First-principles data

crystal & space group & functional & volume per atom [Å3/atom] \\
\hline
hexagonal Hf$_3$IrAu$_2$Al$_3$ & P$\bar{6}$2m & DFT (PBEsol) & 17.5 \\